First-principles data

With RPBE, we obtain for the (001) surface of ZrMo3B2C2 (Amm2, #38) a RPBE molecular adsorption energy of N2 of -0.20 eV.
Calculations on the (02-21) surface of Ca2Al3Ge (R-3m, #166) with DFT-r2SCAN yield a surface energy per unit area of 0.91 J/m^2.
Calculations on orthorhombic BeSiN2 (Pna21, #33) with the study of doping limits (r2SCAN, against HSE06's band edges) yield an upper limit of the Fermi level under n-type doping, measured down from the CBM of 1.74 eV and an E_F − E_V at the p-type doping limit of 1.60 eV.
With r2SCAN+rVV10, we obtain for BaEu7Er8Te16 (R-3m, #166) a bulk modulus B of 54 GPa.
Calculations on Mg3WN4 (Pmn21, #31) with r2SCANh yield a computed band gap of 4.86 eV.
Calculations on B1 CdSe with DFT-r2SCAN yield a net spin moment of 0.00 μB per atom.
With HISS, we obtain for CdBeSe2 (P-4m2, #115) a computed E_g (HISS) of 2.94 eV and an offset of the lowest direct gap above the band gap calculated with HISS of 0.00 eV.
Calculations on the (110) surface of HfNb2Mo (F-43m) with DFT-r2SCAN yield a surface energy per unit area of 2.15 J/m^2.
Calculations on the (0001) surface of KPt2S3 (P-3m1, #164) with r2SCAN+rVV10 yield a depth of the conduction band minimum below the vacuum level in semilocal DFT of 2.00 eV and an ionisation potential from a semi-local functional of 3.47 eV.
Calculations on the (21-1) surface of Ti5N2 (C2/c) with DFT-PBEsol yield a surface energy per unit area of 2.48 J/m^2.
Calculations on the (110) surface of Mn8CoNi9Al18 (C2/m, #12) with DFT-r2SCAN yield a surface energy per unit area of 1.91 J/m^2.
With DFT-HSE06, we obtain for Ga2Ti2O7 (P21/c, #14) an electron complexity factor (HSE06) of 2.2, a m_e* (HSE06, lightest direction) of 2.93 m_e, a HSE06 electron effective mass along the heaviest direction of 10.89 m_e, a HSE06 minimum direct CB1–CB2 splitting near the CBM of 0.04 eV, an assured electron complexity factor (HSE06) of 2.2 and an assured conduction-band density of states effective mass at the HSE06 level of 6.51 m_e.
With DFT-r2SCAN, we obtain for Y3Ni2Ge3 (Cmcm, #63) a lowest intraband plasma frequency over all polarization directions of 2.11 eV, a plasma frequency maximized over polarization directions of 3.24 eV, an a-axis plasma energy ħω_p of 3.24 eV, a plasma frequency along the b axis of 2.56 eV, a ħω_p,c of 2.11 eV and a square root of the Fermi-surface average of v_F² of 4.16 10⁵ m/s.
Calculations on SrBi2O6 (P-31m, #162) (gap: HSE06, wavelength: 589, thickness: 500) with an independent-particle absorption spectrum with spin-orbit coupling (r2SCAN, with HSE06's shift) yield a computed blueshift of the optical absorption onset from the electronic band gap, spin–orbit effects included of 0.24 eV, an index of refraction at λ = 589 nm with spin–orbit interaction of 2.10 and a birefringence at 589 nm with SOC of 0.085.
Calculations on K2NaCl3 (P-3m1, #164) with DFT-HSE06 yield a computed band gap of 6.43 eV.
Calculations on Sb on Te's site in Cd4ZnTe5 (R3m) with r2SCAN+rVV10, against HSE06's band edges yield a defect acceptor level above the valence band edge of 0.52 eV and a trap depth of the deepest defect level, relative to the nearest band edge of 0.52 eV.
With DFT-r2SCAN, we obtain for the (010) surface of La2AlN3 (C2/c, #15) an E_vac − E_VBM of 2.35 eV.
Calculations on Y6TaO12 (R-3) with DFT-r2SCAN yield a computed band gap of 0.00 eV.
With DFT-r2SCAN, we obtain for the (102) surface of HgBeTe2 (I-42d) an E_vac − E_VBM of 5.36 eV.
With DFT-r2SCAN, we obtain for a neutral gallium vacancy defect (Vac_{Ga}) in CaGaP (Pnma, #62) (under gallium-rich conditions) a defect formation enthalpy ΔH_f of 0.71 eV.
Calculations on Pb2Bi2Te5 (P-3m1, #164) with vdW-DF3-opt2 yield a computed smallest direct gap of 0.48 eV.
With DFT-r2SCAN, we obtain for a neutral bismuth vacancy defect (Vac_{Bi}) in Ca2YBiO6 (P21/c, #14) a change in net magnetic moment per vacancy of 1 μB.
With DFT-r2SCAN, we obtain for an aluminum interstitial defect (Al_{i}) in LuBiO2 (R-3m, #166) an Al binding energy (one added atom) of -0.84 eV, an insertion voltage for a single Al atom of -0.28 V, a V(host + one Al atom) − V(host) of 22.1 Å^3 and a change in total magnetic moment of the cell on adding one Al atom of 0.00 μB.
With r2SCAN+rVV10, we obtain for Y3ThP4 (Cmmm) a net spin moment of 0.00 μB per atom.